First-principles data

PET-MAD-S 1.6 (machine-learned potential) gives MgSc2Sn2 (P4/mbm) a minimum optical phonon frequency ω$_{min}$ at the Γ point (imaginary modes negative) of 91.84 cm⁻¹.
PBEsol gives V$_{3}$N$_{2}$ (R$\bar{3}$c) a minimum optical phonon frequency ω$_{min}$ at the Γ point (imaginary modes negative) of 217.4 cm⁻¹.
PBEsol gives Co$_{3}$Ni$_{8}$ (C2/m) a minimum optical phonon frequency ω$_{min}$ at the Γ point (imaginary modes negative) of 121.8 cm⁻¹.
PET-OMAD-S (machine-learned potential) predicts that ScRhSi3 (Cmmm) has a minimum optical phonon frequency ω$_{min}$ at the Γ point (imaginary modes negative) of 62.68 cm⁻¹.
PBEsol predicts that Co2Ag2Cu (R3m) has a minimum optical phonon frequency ω$_{min}$ at the Γ point (imaginary modes negative) of 56.80 cm⁻¹.
PET-MAD-S 1.6 (machine-learned potential) gives Sc$_{6}$Cu$_{5}$Zn (Cmmm) a minimum optical phonon frequency ω$_{min}$ at the Γ point (imaginary modes negative) of 64.17 cm⁻¹.
PBEsol gives MgInBi (F$\bar{4}$3m) a minimum optical phonon frequency ω$_{min}$ at the Γ point (imaginary modes negative) of 64.34 cm⁻¹.
Stillinger-Weber (force field) predicts that Cd$_{3}$Zn$_{2}$SeTe$_{4}$ (I$\bar{4}$m2) has a minimum optical phonon frequency ω$_{min}$ at the Γ point (imaginary modes negative) of 44.63 cm⁻¹.